{"compound": "Ge2SiSn (11-20)", "space_group": "P3m1, no. 156", "system": "6.2-Å-thick slab passivated with hydrogen", "method": "GGA-PBE", "electron affinity (EA) [eV]": 3.29}
{"compound": "Al2AsGa2Sb3", "space_group": "R3m, no. 160", "system": "Si_Al center (site 1 of 2), 1 in every 8 substituted", "method": "GGA-PBEsol", "remark": "doubtful", "N(E) within ~0.4 eV of EF [states/eV per atom]": 0.104}
{"compound": "AsIn6Sb5", "space_group": "Cm, no. 8", "method": "GGA-PBE", "formation energy [eV atom⁻¹]": -0.13}
{"compound": "lithium iodate", "space_group": "P3, no. 143", "system": "Sn_I center, 1 in every 6 substituted", "method": "r2SCAN meta-GGA", "lattice constant a [Å]": 5.330, "cell parameter along the c axis [Å]": 4.841, "⟨d⟩ from the doped site to its 3 NNs [Å]": 2.031, "relative variation of the volume per atom [%]": -9.523}
{"compound": "bcc chromium (001)", "system": "12.7 Å thick layer", "method": "vdW-DF2", "remark": "doubtful", "work function Φ [eV]": 3.51, "expt.": "Cr (Im-3m): work function 4.38 eV (298 K, surface abraded in Ar, relative to Hg at 4.52 eV, contact potential difference)"}
{"compound": "beta-SnF2", "space_group": "P212121", "system": "(001) surface, 8.2 Å film", "method": "HSEsol", "IP [eV]": 6.49}
{"compound": "InAlO3 (indium aluminum oxide)", "space_group": "R3c, no. 161", "method": "SevenNet-0 (machine-learned potential)", "Hill-averaged shear modulus GH [GPa]": 81.35, "VRH Young's modulus [GPa]": 208.9, "elastic stiffness coefficient c11 [GPa]": 325.4, "elastic stiffness coefficient c12 [GPa]": 140.4, "elastic stiffness coefficient c13 [GPa]": 86.78, "elastic stiffness coefficient c33 [GPa]": 218.6}
{"compound": "ruthenium dioxide", "space_group": "P42/mnm, no. 136", "system": "Ga_Ru center, 1 in every 8 substituted", "method": "MACE-MPA-0 (machine-learned potential)", "substitution energy [eV]": -1.20}
{"compound": "B2MgS6Sr2", "space_group": "C2/m, no. 12", "system": "P_S center (3-fold site), 1 in every 18 substituted", "method": "SevenNet-l3i5 (machine-learned potential)", "substitution energy [eV]": 1.35}
{"compound": "MgZnO2 (magnesium zinc oxide)", "space_group": "P3m1, no. 156", "system": "N_O center (next to 3 Mg and 1 Zn), 16.7% N doping, +0.8% biaxial strain in the (0001) plane", "method": "rSCAN", "total magnetic moment per cell [μB]": 1, "largest atomic spin magnetic moment [μB]": 0.236}
{"compound": "C3GeSi7Sn3", "space_group": "Cm, no. 8", "method": "GGA-PBE", "crystal density [g/cm^3]": 4.249, "average nearest-neighbor distance [Å]": 2.112, "lattice constant a [Å]": 16.69, "b [Å]": 3.716, "cell parameter along the c axis [Å]": 8.966, "β (conventional cell) [°]": 111.6}
{"compound": "CN2Zr3 (10-10)", "space_group": "P-3m1, no. 164", "system": "8.5 Å thick layer", "method": "GGA-PBE", "remark": "doubtful: it includes the strain energy of another functional's geometry", "surface energy σ [J m⁻²]": 2.69}
{"compound": "IrPtO4 (iridium platinum oxide)", "space_group": "P-3m1, no. 164", "system": "-1.6% biaxial strain in the (0001) plane", "method": "DFT-LDA", "N(E) within ~0.4 eV of EF [states/eV per atom]": 0.365}
{"compound": "TaMn2Al intermetallic", "space_group": "Fm-3m, no. 225", "system": "(110) face, 8.4 Å thick layer", "method": "GGA-PBEsol", "net magnetic moment μ [μ_B/atom]": 0.75}
{"compound": "zinc selenide", "space_group": "P4/nmm, no. 129", "system": "nanosheet, 2L", "method": "PBE+D3(BJ)", "computed Eg [eV]": 1.98, "expt.": "bulk ZnSe (F-43m): band gap 2.58 eV (298 K, direct)"}
{"compound": "TaWTe4 (tantalum tungsten telluride)", "space_group": "P-6m2, no. 187", "system": "neutral Vac_Te center (next to 3 Ta), simulation box of 24 atoms", "method": "rev-vdW-DF2", "mean outward displacement of first-shell atoms from the defect site [Å]": -0.219, "largest displacement magnitude among host-lattice atoms [Å]": 0.274}
{"compound": "Al3In intermetallic", "space_group": "Pm-3m, no. 221", "method": "GGA-PBEsol", "mean atomic volume [Å3/atom]": 18.6}
{"compound": "C2Ge5Si (11-20)", "space_group": "P3m1, no. 156", "system": "7.2 Å thick layer", "method": "r2SCAN+D3(BJ)", "remark": "doubtful: it includes the strain energy of another functional's geometry", "surface energy σ [J m⁻²]": 0.88}
{"compound": "AgAuCuSn intermetallic", "space_group": "P3m1, no. 156", "system": "(11-20) face, 4.2 Å thick layer", "method": "PBE+D3", "work function Φ [eV]": 4.37}
{"compound": "molybdenum tetraboride (110)", "space_group": "Immm, no. 71", "system": "12.6 Å thick layer", "method": "r2SCAN meta-GGA", "work function Φ [eV]": 5.12}
{"compound": "Cl4I2Li3Na3", "space_group": "P2/m, no. 10", "system": "neutral Vac_Cl center (site 1 of 2), simulation box of 24 atoms", "method": "GGA-PBEsol", "mean outward displacement of first-shell atoms from the defect site [Å]": 0.051, "largest displacement magnitude among host-lattice atoms [Å]": 0.164}
{"compound": "Ge2SSe", "space_group": "P21/m, no. 11", "method": "GLLB-SC", "hole effective mass (harmonic mean over directions) [m0]": 0.531}
{"compound": "MgZn4S5 (magnesium zinc sulfide)", "space_group": "R3m, no. 160", "method": "DFT-LDA", "conduction-band effective mass [m0]": 0.17}
{"compound": "potassium hexafluorobismuthate", "space_group": "Ia-3, no. 206", "method": "DFT-LDA", "computed widest band gap in the vicinity of the Fermi level [eV]": 5.078, "computed energy of the lowest unoccupied state relative to the highest occupied state [eV]": 2.707}
{"compound": "Mo2Pt4NiSi5 (molybdenum platinum nickel silicide)", "space_group": "Pm, no. 6", "system": "Sb_Si center (site 5 of 5), 1 in every 10 substituted", "method": "GGA-PBEsol", "substitution energy [eV]": 0.82}
{"compound": "magnesium oxide (001)", "system": "8.5 Å thick layer", "method": "PBE+D3", "electron affinity (EA) [eV]": 1.63, "expt.": "MgO (Fm-3m): electron affinity 1 eV"}
{"compound": "pyrite iron disulfide (001)", "system": "8.0 Å thick layer", "method": "GGA-PBEsol", "remark": "doubtful", "IP [eV]": 4.94}
{"compound": "rhodium aluminide", "system": "(110) thin film, thickness ≈ 8 Å, Zr substituted for the outermost Al", "method": "DFT-LDA", "N(E) within ~0.2 eV of EF [states/eV per atom]": 0.667}
{"compound": "GeSb2Se2Te2", "space_group": "R3m", "method": "HSE06 hybrid DFT", "remark": "doubtful: the gap is so narrow that the bands may be crossed or inverted", "computed Eg [eV]": 0.07}
{"compound": "AsGa5P4 (11-20)", "space_group": "R3m, no. 160", "system": "5.8 Å thick layer", "method": "PBE+D3", "remark": "doubtful: it includes the strain energy of another functional's geometry", "surface energy σ [J m⁻²]": 0.95}
{"compound": "Hg2STe2Zn", "space_group": "Imm2, no. 44", "method": "GGA-PBEsol", "mean atomic volume [Å3/atom]": 29.0}
{"compound": "H4CdZnO4", "space_group": "P2/m", "system": "sheet, 1 layer", "method": "r2SCAN+D3(BJ)", "distance between the outermost atomic planes [Å]": 4.107, "lattice constant a [Å]": 3.312, "b [Å]": 5.828}